First-principles data

Compound	Functional	Volume [Å³ per atom]
alpha-LiMgP	PBEsol	17.7